DFT results

We ran PBEsol on Zr4N5 (space group C2/m) and found that its near-Fermi-level density of states (DOS, window half-width ≈ 0.2 eV) is 0.202 states/eV per atom, its modulus of rigidity (Hill average) is 124.0 GPa, its Young's modulus (Voigt–Reuss–Hill average) is 313.0 GPa, its ν_VRH is 0.262, its longitudinal wave velocity of the polycrystalline aggregate is 7.881 km s⁻¹ and its transverse acoustic velocity vT in polycrystalline form is 4.473 km s⁻¹. We ran r²SCAN on a film with its surfaces parallel to the (100) planes of ScHfSn (about 8 Å thick ({110} on the underlying tetragonal axes)) and found that its near-Fermi-level density of states (DOS, window half-width ≈ 0.2 eV) is 0.944 states/eV per atom. When the La3PdZn (110) surface (space group C2/m) (10.4 Å film) is calculated with PBEsol, the near-Fermi-level density of states (DOS, window half-width ≈ 0.2 eV) is 1.023 states/eV per atom. We ran r²SCAN on MgY4Te5 (space group I4/m) and found that its near-Fermi-level density of states (DOS, window half-width ≈ 0.2 eV) is 0.560 states/eV per atom. We ran TASK on HfZrTiTe6 (space group Cm) and found that its near-Fermi-level density of states (DOS, window half-width ≈ 0.2 eV) is 0.219 states/eV per atom. We ran HISS+SOC on the D022 WNi3 (100) surface (8.9 Å film) and found that its near-Fermi-level density of states (DOS, window half-width ≈ 0.2 eV) is 0.429 states/eV per atom. We ran r²SCAN on Mg2Rh (space group I4/mmm) and found that its near-Fermi-level density of states (DOS, window half-width ≈ 0.2 eV) is 0.308 states/eV per atom and its average electron speed at the Fermi level is 7.753 10⁵ m/s. When the TiMo6 (100) surface (space group Fmmm) (4.7 Å film) is calculated with PBEsol, the near-Fermi-level density of states (DOS, window half-width ≈ 0.2 eV) is 1.031 states/eV per atom. When the CaAg2Ga (100) surface (space group Pnma) (7.7 Å film) is calculated with PBEsol (remark: doubtful), the near-Fermi-level density of states (DOS, window half-width ≈ 0.2 eV) is 0.463 states/eV per atom. We ran MS-PBEl on the (110) surface of MoNiCu2 (space group P4mm) (9.1 Å film) and found that its near-Fermi-level density of states (DOS, window half-width ≈ 0.2 eV) is 0.766 states/eV per atom. We ran PBEsol on a film with its surfaces parallel to the (11-20) planes of W2C (about 10 Å thick, with Nb for the outermost W) and found that its near-Fermi-level density of states (DOS, window half-width ≈ 0.2 eV) is 0.586 states/eV per atom. We ran r²SCAN on the rhombohedral SmOF (0001) surface (6.4 Å film) (remark: doubtful: the cells may be in different spin or electronic states, so their differences needn't come from the stated change) and found that its near-Fermi-level density of states (DOS, window half-width ≈ 0.2 eV) is 1.788 states/eV per atom.